Calculated properties

r2SCAN+U predicts that the copper magnesium chromium oxide CuMg30CrO32 (space group P4/mmm) has a volume of 9.3 Å³ per atom.